DFT results

When Ca2AlAsO6 [Fm-3m] is calculated with PBEsol, the formation energy from the elements is -2.5 eV atom⁻¹.

When Sn3ZnO4 [Pm] is calculated with LDA (remark: doubtful: it includes the strain energy of another functional's geometry), the formation energy from the elements is -1.4 eV atom⁻¹.

When VNi5 [P-62m] is calculated with RPA@PBEsol (remark: doubtful: it includes the strain energy of another functional's geometry), the formation energy from the elements is -0.1 eV atom⁻¹.

We ran PBEsol on AgAsO3 [C2/m] and found that its formation energy from the elements is -0.9 eV atom⁻¹.

We ran PBEsol on Ag2CdGeS2Se2 [Fmm2] and found that its formation energy from the elements is -0.3 eV atom⁻¹.

When ordered Hf0.75Ti0.25TaGe [I4mm] is calculated with PET-OMAD-S (machine-learned potential), the formation energy from the elements is -0.6 eV atom⁻¹.

When KCsLiVTe4 [I-4] is calculated with PBEsol, the formation energy from the elements is -0.6 eV atom⁻¹.

We ran LDA on Pb3SnSe4 [P4/mmm] (remark: doubtful: it includes the strain energy of another functional's geometry) and found that its formation energy from the elements is -0.5 eV atom⁻¹.

When SnO2 [Pnma] is calculated with SevenNet-l3i5 (machine-learned potential), the formation energy from the elements is -1.5 eV atom⁻¹. Experiment gives SnO2 (P42/mnm) a formation enthalpy of -577.6 kJ/mol (298 K).

We ran HSE06 on Al8N5P3 [P3m1] and found that its formation energy from the elements is -0.9 eV atom⁻¹.

When GaAl4PSb4 [R3m] is calculated with r²SCAN+SOC, the formation energy from the elements is -0.3 eV atom⁻¹.

We ran PBEsol on Ga3AlP3N [R3m] and found that its formation energy from the elements is -0.4 eV atom⁻¹.